Calculated properties

* coincidence interface of Cu(111) with N-terminated WC-type TaN(0001), surface cell ratio 4:3, misorientation 30°, ε1 = -0.6% and ε2 = -0.6% in TaN: r²SCAN+rVV10 (remark: not checked against measurements; an idealized interface) work of cleaving inside the Cu, leaving its interfacial layer attached 3.93 J m-2
* coincidence interface of Cu(111) with N-terminated TiN(111), surface cell ratio 4:3, misorientation 30°, ε1 = -2.4% and ε2 = -2.4% in TiN: r2SCAN (remark: not checked against measurements; an idealized interface) work of cleaving inside the Cu, leaving its interfacial layer attached 3.47 J m-2
* coherent interface of Cu(111) with Ru(0001), 1:1 surface unit cells, twist angle 0°, in-plane strain in Ru of -6.5% and -6.5%: RPBE (remark: not checked against measurements; an idealized interface; the partner is strained, as a thick film wouldn't be; a lower structure may exist; the partner has distorted) work of cleaving inside the Cu, leaving its interfacial layer attached 2.10 J m-2
* coincidence interface of Cu(111) with Mo(110), 10:8 surface unit cells, twist angle 5.3°, in-plane strain in Mo of 0.3% and -1.7%: r2SCAN (remark: not checked against measurements; an idealized interface) work of cleaving inside the Cu, leaving its interfacial layer attached 3.09 J m-2